First-principles data

BeO in P42/mnm, electrons / r2SCAN + SOC / Seebeck coefficient at 900 K and a carrier concentration of 1e+18 cm⁻³: -568 μV K⁻¹ / Seebeck coefficient at 900 K and a carrier concentration of 1e+19 cm⁻³: -371 μV K⁻¹ / Seebeck coefficient at 900 K and a carrier concentration of 1e+20 cm⁻³: -184 μV K⁻¹
orthorhombic FeB2 in Pnma, no. 62, 600 K / DFT-r2SCAN / phonon thermal conductivity along the a axis: 21 W m-1 K-1 / lattice contribution to the b-axis thermal conductivity: 24 W m-1 K-1 / phonon thermal conductivity parallel to c: 21 W m-1 K-1
cubic CaSiF6 in Fm-3m, no. 225, mobile electrons / r2SCAN + SOC / Seebeck coefficient at 600 K and a carrier concentration of 1e+18 cm⁻³: -525 μV K⁻¹ / Seebeck coefficient at 600 K and a carrier concentration of 1e+19 cm⁻³: -329 μV K⁻¹ / Seebeck coefficient at 600 K and a carrier concentration of 1e+20 cm⁻³: -148 μV K⁻¹
hexagonal Ce3CoAlS7 in P63, no. 173 / PBEsol+U (remark: without LO-TO splitting) / ω_max(Γ): 471 1/cm
triclinic Na2Co(SeO4)2·2H2O in P-1, no. 2 / r2SCAN+U (remark: without LO-TO splitting) / ω_max(Γ): 3408 1/cm
Ta2V3Si in P63/mmc / PBEsol + SOC / energy below which phonons contribute half of the electrical resistivity at 77 K: 15 meV
trigonal Bi2In2Te5 in P-3m1, no. 164 / r2SCAN+rVV10 / vibrational Helmholtz free energy at 50 K: 13 meV/atom / vibrational Helmholtz free energy at 100 K: 3 meV/atom / vibrational Helmholtz free energy at 200 K: -33 meV/atom / vibrational Helmholtz free energy at 298 K: -80 meV/atom / vibrational Helmholtz free energy at 600 K: -270 meV/atom / vibrational Helmholtz free energy at 1000 K: -583 meV/atom
monoclinic BaLaTe4 in C2/m, no. 12 / r2SCAN+rVV10 (remark: without LO-TO splitting) / ω_max(Γ): 181 1/cm